Task: estimate the GFN1-xTB (tight binding) result for CoNiSi4 (R-3m) (-1% biaxial strain in the (10-10) plane).
Answer: energy relative to the unstrained structure 0.658 meV per atom and mean in-plane stress σ_∥ (positive = tensile) -1.187 GPa

Q: What does DFT (LDA) give for Cd₂SSe (P3m1)?
A: The calculated lowest direct bandgap is 0.543 eV.

Q: What does optB88-vdW give for TaMnB2 (Amm2)?
A: The DOS within ~0.2 eV of E_F is 0.556 states/eV per atom, the mean carrier speed at the Fermi energy is 3.034 10⁵ m/s, the near-E_F spin polarization is 34.82 % and the largest local spin magnetic moment μ_spin is 1.663 Bohr magnetons.

Task: estimate the PET-OMat-S (machine-learned potential) result for SiMoN2 (P3m1).
Answer: heat of formation -0.62 eV atom⁻¹